Computed values

## orthorhombic potassium palladium telluride (K$_2$PdTe$_2$) (space group Immm)
r2SCAN+rVV10 shifted to the HSE06 gap results
refractive index n (λ → ∞): 2.65
clamped-ion dielectric permittivity ε(∞): 7.04
589 nm refractive index: 3.72
long-wavelength refractive-index anisotropy: 1.026
refractive-index anisotropy at 589 nm: 2.690
E$_{onset}$ (direct absorption, α = 1/μm): 2.18 eV

## rhombohedral La$_3$Pt$_8$Ga intermetallic (space group R3m)
DFT-r2SCAN results
avg. Im ε$_{inter}$ for λ from 800 to 2500 nm: 32

## Fr2NaRuF6 (space group Fm-3m, no. 225)
DFT-r2SCAN results
magnetization M: 0.10 μB/atom

## monoclinic rubidium calcium tantalum sulfide (RbCaTaS$_4$) (space group P2$_1$/m)
DFT-HSE06 results
computed min. direct gap: 3.43 eV
computed energy gap including spin-orbit interaction: 3.37 eV
computed smallest direct gap including spin–orbit coupling (SOC): 3.43 eV

## tetragonal RhIrPt$_6$ intermetallic (space group P4/mmm)
DFT-r2SCAN results
Rh 4d PDOS per atom integrated over occupied states: 8.2
DOS-weighted average of E − E$_F$ over occupied Rh 4d states: -2.56 eV
Ir 5d PDOS per atom integrated over occupied states: 7.9
DOS-weighted average of E − E$_F$ over occupied Ir 5d states: -3.23 eV
Pt 5d PDOS per atom integrated over occupied states: 8.9
DOS-weighted average of E − E$_F$ over occupied Pt 5d states: -3.72 eV

## Ca2Pt6ZnB (space group R-3m)
DFT-r2SCAN results
mean atoms-in-molecules (AIM) charge on Ca: 1.45 e
mean atoms-in-molecules (AIM) charge on Pt: -0.62 e
mean atoms-in-molecules (AIM) charge on Zn: 0.41 e
mean atoms-in-molecules (AIM) charge on B: 0.41 e

## tetragonal Ta$_3$Ga intermetallic (space group I-4)
DFT-r2SCAN results
V$_{zz}$(Ga): 5.13 ×10²¹ V/m²
Ga-site field-gradient asymmetry parameter: 0.24
Ga quadrupolar coupling constant C$_Q$ (absolute value): 21.2 MHz
frequency of the uppermost Ga NQR line: 10.7 MHz

## rhombohedral rhodium hafnium sulfide (RhHf$_3$S$_6$) (space group R-3)
DFT-r2SCAN results
computed energy gap including spin-orbit interaction: 0.00 eV